| Formula | Symmetry | Theory | ρλ product along the least favorable axis [×10⁻¹⁶ Ω m²] |
|---|---|---|---|
| ScHfTa₂C₄ | P2/m | r²SCAN | 14.3 |
| Zr2RhAs | Amm2 | r²SCAN | 27.7 |